Calculated properties

ScLu2AlO6 in C2/m / r²SCAN / hole mass (harmonic mean over directions) 1.300 m_e
MgAlAsO in Pca2_1 / HSE / hole mass (harmonic mean over directions) 0.932 m_e